We ran r2SCAN on ReZrP (space group P-62m, no. 189) and found that its total magnetic moment per atom is 0.00 μ_B/atom.
We ran r2SCAN on iron mononitride (space group F-43m, no. 216) and found that its total magnetic moment per atom is 0.00 μ_B/atom.
When Pt3Cs2Se4 (space group Fmmm, no. 69) is calculated with r2SCAN+rVV10, the total magnetic moment per atom is 0.00 μ_B/atom.
We ran HSE06 on SrLi2GeS4 (space group I-42m, no. 121) and found that its total magnetic moment per atom is 0.00 μ_B/atom.
We ran r2SCAN on Hg3TeI4 (space group R3c, no. 161) and found that its total magnetic moment per atom is 0.00 μ_B/atom.
When Mn2LiSbO6 (space group P312, no. 149) is calculated with r2SCAN, the total magnetic moment per atom is 0.20 μ_B/atom.
When GaLa2Si2 (space group Immm, no. 71) is calculated with r2SCAN, the total magnetic moment per atom is 0.00 μ_B/atom.
We ran r2SCAN+U+rVV10 on ordered VBr2.5Cl0.5 (space group Cm, no. 8) (remark: the magnetic order is undecided) and found that its total magnetic moment per atom is 0.50 μ_B/atom.